DFT results

AuSb (space group P2_1/m)
functional: DFT-PBEsol
mean bond length between the Sb site and its 6 nearest neighbours: 2.885 Å

Sc2In2Al3Sb7 (space group Cm)
functional: DFT (r2SCAN)
mean bond length between the Sb site and its 6 nearest neighbours: 2.955 Å

ordered Sb2Se0.25S1.25Te1.5 (space group Pm)
functional: r2SCAN+D3(BJ)
mean bond length between the Sb site and its 6 nearest neighbours: 2.915 Å